With MACE-MPA-0 (machine-learned potential), we obtain for Y2CuAgSe4 [Pm] (-2.4% biaxial strain in the (001) plane) an energy relative to the unstrained cell of 8.810 meV/atom and a mean in-plane stress, positive in tension of -2.367 GPa.

With MACE-MPA-0 (machine-learned potential), we obtain for W2Si3C5 [Imm2] (+3% uniaxial strain along [010], other dimensions held) an energy relative to the unstrained cell of 8.894 meV/atom and a uniaxial stress, positive in tension of 7.998 GPa.

Calculations on LaFCl2 [P63/mmc] (-0.8% biaxial strain in the (0001) plane) with vdW-DF-C09 yield an energy relative to the unstrained cell of 1.679 meV/atom and a mean in-plane stress, positive in tension of -1.468 GPa.

With MACE-MPA-0 (machine-learned potential), we obtain for AgInSeTe [R3m] (+2.4% biaxial strain in the (0001) plane, other dimensions held) an energy relative to the unstrained cell of 11.03 meV/atom and a mean in-plane stress, positive in tension of 2.168 GPa.

Calculations on La2Pd4Al3Si [P-4m2] (+1.6% biaxial strain in the (100) plane) with rMS-RPBEl yield an energy relative to the unstrained cell of 4.806 meV/atom and a mean in-plane stress, positive in tension of 2.587 GPa.

With SevenNet-0 (machine-learned potential), we obtain for Co9B2Ge4 [I-42m] (+3% uniaxial strain along [001]) an energy relative to the unstrained cell of 4.719 meV/atom and a uniaxial stress, positive in tension of 4.583 GPa.

Calculations on NiPtAu2Ag4 [Pm] (+3% biaxial strain in the (001) plane, other dimensions held) with EAM (force field) yield an energy relative to the unstrained cell of 23.12 meV/atom and a mean in-plane stress, positive in tension of 6.946 GPa.

Calculations on Ag15P4S16Cl3 [I-43d] (-1.5% biaxial strain in the (110) plane) with GGA-PBEsol (remark: doubtful: the cells may differ in a second way, such as a distortion that only some of them made, so their differences needn't come from the stated change) yield an energy relative to the unstrained cell of -1.087 meV/atom and a mean in-plane stress, positive in tension of -0.150 GPa.

With CHGNet 0.3.0 (machine-learned potential), we obtain for Ba2LaIrO6 [C2/m] (-1% biaxial strain in the (001) plane) an energy relative to the unstrained cell of 0.840 meV/atom and a mean in-plane stress, positive in tension of -0.845 GPa.

With MACE-MPA-0 (machine-learned potential), we obtain for TaW5Mo [Fmm2] (-4.5% biaxial strain in the (001) plane, other dimensions held) an energy relative to the unstrained cell of 195.3 meV/atom and a mean in-plane stress, positive in tension of -48.45 GPa.

With PET-OMAD-S (machine-learned potential), we obtain for 2H delafossite AgAlO2 (+2.4% biaxial strain in the (11-20) plane) an energy relative to the unstrained cell of 15.22 meV/atom and a mean in-plane stress, positive in tension of 8.804 GPa.

With PET-OMat-S (machine-learned potential), we obtain for Mn2CoAl3 [P4/mmm] (-1.5% biaxial strain in the (001) plane) an energy relative to the unstrained cell of 4.749 meV/atom and a mean in-plane stress, positive in tension of -4.118 GPa.

Calculations on TiVRh [P2/c] (+3% biaxial strain in the (001) plane) with PET-OMAD-S (machine-learned potential) yield an energy relative to the unstrained cell of 19.00 meV/atom and a mean in-plane stress, positive in tension of 7.114 GPa.

Calculations on In6S7 [P21/m] (+1.6% uniaxial strain along [010]) with GGA-PBEsol yield an energy relative to the unstrained cell of 1.239 meV/atom and a uniaxial stress, positive in tension of 1.112 GPa.

Calculations on VW4Ge3 [I4/mcm] (+1.5% biaxial strain in the (001) plane, other dimensions held) with r²SCAN yield an energy relative to the unstrained cell of 11.47 meV/atom and a mean in-plane stress, positive in tension of 8.223 GPa.

With r²SCAN, we obtain for BaSnF6 [Fm-3m] (+0.8% biaxial strain in the (111) plane) an energy relative to the unstrained cell of 0.098 meV/atom and a mean in-plane stress, positive in tension of 0.153 GPa.